First-principles data

When SnSbAs [Imm2] is calculated with r2SCAN+rVV10, the Sn–As nearest-neighbor distance is 2.71 Å and the Sb–Sb nearest-neighbor distance is 2.86 Å.
When strontium lanthanum nitride (SrLa5N6) [C2/m] is calculated with DFT-r2SCAN, the La–N nearest-neighbor distance is 2.52 Å and the Sr–N nearest-neighbor distance is 2.75 Å.
When AgCd3Hf3F20 [P63/m] is calculated with DFT-r2SCAN, the Hf–F nearest-neighbor distance is 1.99 Å, the Ag–F nearest-neighbor distance is 2.09 Å and the Cd–F nearest-neighbor distance is 2.20 Å.
When Rb2AlNp3O12 [R-3m] is calculated with DFT-r2SCAN, the Al–O nearest-neighbor distance is 1.89 Å, the Np–O nearest-neighbor distance is 1.91 Å and the Rb–O nearest-neighbor distance is 3.21 Å.
We ran DFT-r2SCAN on intermetallic MgCu6Al8 [R-3] and found that its Cu–Al nearest-neighbor distance is 2.43 Å and its Mg–Cu nearest-neighbor distance is 2.57 Å.
When cobalt chromium oxide (CoCrO4) [Pnma] is calculated with r2SCAN+U, the Cr–O nearest-neighbor distance is 1.61 Å and the Co–O nearest-neighbor distance is 1.99 Å.
When Ba8RhAu4 [R-3m] is calculated with DFT-r2SCAN, the Ba–Rh nearest-neighbor distance is 3.14 Å and the Ba–Au nearest-neighbor distance is 3.24 Å.
When strontium magnesium manganese oxide (SrMg30MnO32) [P4/mmm] is calculated with r2SCAN+U, the Mg–O nearest-neighbor distance is 1.95 Å, the Mn–O nearest-neighbor distance is 2.15 Å and the Sr–O nearest-neighbor distance is 2.30 Å.
We ran DFT-r2SCAN on intermetallic YTiRh2 [P4/mmm] and found that its Ti–Rh nearest-neighbor distance is 2.66 Å and its Y–Rh nearest-neighbor distance is 3.02 Å.
We ran r2SCAN+rVV10 on Cs2Sb4S7 [P21/c] and found that its Sb–S nearest-neighbor distance is 2.38 Å and its Cs–S nearest-neighbor distance is 3.46 Å.
We ran DFT-r2SCAN on intermetallic SrMgAl [Imm2] and found that its Al–Al nearest-neighbor distance is 2.86 Å, its Mg–Al nearest-neighbor distance is 2.92 Å, its Sr–Al nearest-neighbor distance is 3.42 Å and its Sr–Mg nearest-neighbor distance is 3.47 Å.
We ran DFT-r2SCAN on TaFe2Zn [Fm-3m] and found that its Fe–Zn nearest-neighbor distance is 2.59 Å and its Ta–Fe nearest-neighbor distance is 2.59 Å.
When KBrF5 [C2/c] is calculated with DFT-r2SCAN, the Br–F nearest-neighbor distance is 1.87 Å and the K–F nearest-neighbor distance is 2.75 Å.
We ran DFT-r2SCAN on intermetallic Nb2RhPt9 [P4/mmm] and found that its Nb–Pt nearest-neighbor distance is 2.69 Å, its Pt–Pt nearest-neighbor distance is 2.77 Å and its Rh–Pt nearest-neighbor distance is 2.80 Å.
We ran DFT-r2SCAN on scandium nitride (Sc3N2) [R-3m] and found that its Sc–N nearest-neighbor distance is 2.18 Å.
When hafnium cobalt boride (HfCo2B2) [I4/mmm] is calculated with DFT-r2SCAN, the B–B nearest-neighbor distance is 1.97 Å, the Co–B nearest-neighbor distance is 2.06 Å and the Hf–B nearest-neighbor distance is 2.62 Å.
When C4H4O3N2 [P-1] is calculated with r2SCAN+rVV10, the H–O nearest-neighbor distance is 0.98 Å, the H–N nearest-neighbor distance is 1.03 Å, the C–H nearest-neighbor distance is 1.08 Å and the C–O nearest-neighbor distance is 1.24 Å.
When TlNbOCl4 [Pbca] is calculated with r2SCAN+rVV10, the Nb–O nearest-neighbor distance is 1.76 Å, the Nb–Cl nearest-neighbor distance is 2.38 Å and the Tl–Cl nearest-neighbor distance is 3.18 Å.
We ran DFT-r2SCAN on intermetallic NiPd2Pt [P4/mmm] and found that its Ni–Pd nearest-neighbor distance is 2.57 Å and its Pt–Pt nearest-neighbor distance is 2.74 Å.
When strontium cobalt ruthenium oxide (Sr2CoRuO6) [C2/m] is calculated with r2SCAN+U, the Co–O nearest-neighbor distance is 1.87 Å, the Ru–O nearest-neighbor distance is 1.94 Å and the Sr–O nearest-neighbor distance is 2.60 Å.
We ran DFT-r2SCAN on ZrTi2Ni2 [P4/mbm] and found that its Ni–Ni nearest-neighbor distance is 2.54 Å, its Ti–Ni nearest-neighbor distance is 2.56 Å and its Zr–Ni nearest-neighbor distance is 2.82 Å.
We ran DFT-r2SCAN on intermetallic Y6CoZn5 [Immm] and found that its Y–Co nearest-neighbor distance is 3.00 Å and its Y–Zn nearest-neighbor distance is 3.04 Å.
When cesium copper palladium fluoride (Cs2Cu3PdF12) [R-3m] is calculated with DFT-r2SCAN, the Cu–F nearest-neighbor distance is 1.90 Å, the Pd–F nearest-neighbor distance is 1.94 Å and the Cs–F nearest-neighbor distance is 3.11 Å.
We ran DFT-r2SCAN on sodium iridium oxide (Na3IrO4) [Cmmm] and found that its Ir–O nearest-neighbor distance is 1.90 Å and its Na–O nearest-neighbor distance is 2.29 Å.